First-principles data

Task: estimate the r2SCAN+rVV10 result for a surface Rh atom (bonded to 9 Rh, and to N and Zr of the adsorbate; 0.2 Å above the adsorbate-free surface's top heavy atom; one of 3 alike) beside intact adsorbed Zr(NMe2)4 on clean Rh(111) (adsorbed at a surface density of 1.01 × 10¹⁴ per cm²).
Answer: d_min(Rh–Rh) 2.64 Å, upper end of the Rh–Rh bond-length range 2.84 Å, interatomic distance of the Rh-N bond (substrate to adsorbate) 2.17 Å and interatomic distance of the Rh-Zr bond (substrate to adsorbate) 2.83 Å